First-principles data

hexagonal Mn$_2$IrCoGe$_2$ in P$\bar{6}$m2 by LDA -> near-Fermi-level density of states (DOS, window half-width ≈ 0.2 eV) 0.737 states/eV per atom, spin polarization near the Fermi level -3.69 %, largest local spin magnetic moment μ$_{spin}$ 2.678 μ_B
Hf3Co3GeSi2 in P-6, +4.5% shear strain between [11-20] and [0001] by PBEsol -> near-Fermi-level density of states (DOS, window half-width ≈ 0.2 eV) 0.676 states/eV per atom, largest local spin magnetic moment μ$_{spin}$ 0.001 μ_B, ΔE vs. the undeformed cell 11.92 meV per atom, shear stress 5.958 GPa, spin polarization near the Fermi level 0.27 %